uranium boron carbide (UBC) (Cmcm, #63), (100)-oriented surface, 7.2 Å film by DFT-HSE06 (remark: doubtful: it includes the strain energy of another functional's geometry) => surface energy per unit area 2.9 J m⁻²
MgYPd4Sn2 (R-3m), (11-20) surface, 11.5 Å film by DFT-PBEsol => surface energy per unit area 1.1 J m⁻²
In<sub>2</sub>GaP<sub>2</sub>Sb (Cm, #8), (010)-oriented surface, 4.2 Å film by HSE12s (remark: doubtful: it includes the strain energy of another functional's geometry) => surface energy per unit area 0.4 J m⁻²
Rb<sub>2</sub>MnI<sub>6</sub> (Fm-3m, #225), (111)-oriented surface, 19.2 Å film by PET-OMat-S (machine-learned potential) => surface energy per unit area 0.0 J m⁻²
MgCu<sub>2</sub>In (Fm-3m, #225), (110)-oriented surface, 4.4 Å film by DFT-PBEsol => surface energy per unit area 0.9 J m⁻²
TiTaW2 (Imm2), (010) surface, 4.5 Å film by DFT-r2SCAN => surface energy per unit area 2.8 J m⁻²
Hf3CuC (Cmcm), (110) surface, 12.6 Å film by HSE12 (remark: doubtful: it includes the strain energy of another functional's geometry) => surface energy per unit area 2.5 J m⁻²
Pd<sub>4</sub>BiAs<sub>3</sub> (Imm2, #44), (010)-oriented surface, 12.0 Å film by DFT-PBEsol => surface energy per unit area 1.2 J m⁻²
Mg<sub>6</sub>AuZn (I4/mmm, #139), (100)-oriented surface, 11.4 Å film by DFT-r2SCAN => surface energy per unit area 0.8 J m⁻²
IrSbTe (P213), (001) surface, 6.4 Å film by N12-SX (remark: doubtful: it includes the strain energy of another functional's geometry) => surface energy per unit area 1.1 J m⁻²
Ba<sub>2</sub>Cu<sub>6</sub>P<sub>3</sub> (P-62m, #189), (10-10)-oriented surface, 6.7 Å film by r2SCAN+SOC (remark: doubtful: it includes the strain energy of another functional's geometry) => surface energy per unit area 0.6 J m⁻²
LaRhNiSnSb (P4/nmm), (100) surface, 6.6 Å film by DFT-PBEsol => surface energy per unit area 1.3 J m⁻²
CdHgZnS<sub>3</sub> (P2<sub>1</sub>, #4), (100)-oriented surface, 6.0 Å film by SevenNet-0 (machine-learned potential) => surface energy per unit area 0.3 J m⁻²
K<sub>2</sub>CdSbH (P2<sub>1</sub>/m, #11), (010)-oriented surface, 4.8 Å film by BLYP+D3 (remark: doubtful: it includes the strain energy of another functional's geometry) => surface energy per unit area 0.4 J m⁻²
Pb<sub>2</sub>SnSSe<sub>2</sub> (Imm2, #44), (100)-oriented surface, 8.4 Å film by DFT-r2SCAN => surface energy per unit area 0.2 J m⁻²
ordered Hg<sub>0.5</sub>Zn<sub>0.5</sub>S<sub>0.5</sub>Se<sub>0.5</sub> (P222<sub>1</sub>, #17), (110)-oriented surface, 16.3 Å film by AM05 => surface energy per unit area 0.3 J m⁻²